Within PBEsol, a sheet of WSSe is found to have a lattice parameter a of 3.209 Å, a b of 5.550 Å, an average nearest-neighbor distance ⟨dNN⟩ of 2.438 Å, a z_max − z_min of the atomic positions of 3.386 Å, a shortest center-to-vertex distance in the Se coordination polyhedron of 2.522 Å and a longest Se bond length in the first coordination shell of 2.527 Å.
Within PBEsol, defect chalcopyrite mercury gallium sulfide (+1.5% biaxial strain in the (001) plane) is found to have a lattice parameter a of 5.594 Å, a cell length c of 10.06 Å, a volumetric mass density of 4.943 g/cm3, an average nearest-neighbor distance ⟨dNN⟩ of 2.325 Å, a shortest center-to-vertex distance in the Ga coordination polyhedron of 2.287 Å and a longest Ga bond length in the first coordination shell of 2.289 Å. Experimentally, unstrained HgGa2S4 (defect chalcopyrite, I-4) has a density of 5 g/cm³. Experimentally, unstrained HgGa2S4 (tetragonal, I-4) has a = 5.507, c = 10.23 Å.
Within PBE, CoScB4 (Pbam) is found to have a lattice parameter a of 5.775 Å, a b of 11.17 Å and a cell length c of 3.218 Å.
WCr3N4 (P-6m2) was studied in PBE (remark: doubtful), where its lattice parameter a equals 2.771 Å, its cell length c equals 10.55 Å, its volumetric mass density equals 9.366 g/cm3, its average nearest-neighbor distance ⟨dNN⟩ equals 2.061 Å, its shortest center-to-vertex distance in the W coordination polyhedron equals 2.118 Å and its longest W bond length in the first coordination shell equals 2.118 Å.